First-principles data

TASK on r2SCAN geometries predicts that Ti-doped 4H-SiC (P6₃mc, 3.0×10²¹ cm⁻³, 6.25% of C sites substituted) (charge-neutral periodic doping, quasicubic site bonded to 4 silicon atoms, cell fixed to the undoped r2SCAN lattice, dopant site symmetry m, no spin-orbit interaction) (remark: not checked against measurements; the structure may be peculiar to so small a cell) has a theoretical mean position of the second-lowest impurity band in the band gap with respect to the valence band top of 1.79 eV, a theoretical E_min − E_VBM of the second-lowest impurity band in the gap of 1.66 eV, a theoretical upper edge of the second-lowest dopant-induced band in the band gap above the valence-band maximum of 2.06 eV, a filling of the second-lowest dopant-induced band in the gap of 100 %, a percentage of the second-lowest gap impurity band residing on the Ti atom of 46 % and a weight on atoms neighboring Ti of the second-lowest impurity band in the band gap of 25 %.